Calculated properties

At the r²SCAN level, a neutral N vacancy in ScTi5N3 [C2/m] (N-rich) shows a ΔE_f of 4.80 eV. According to r²SCAN, the neutral N vacancy in Th5N6H2 [R-3m] (N-rich) has a ΔE_f of 4.10 eV. At the r²SCAN level, the neutral Ca vacancy in Ga2Rh3Ca [P6/mmm] (Ca-rich) shows a ΔE_f of 4.09 eV. At the r²SCAN level, the neutral N vacancy in Hf8Ba7KN16 [R-3m] (N-rich) shows a ΔE_f of -0.84 eV.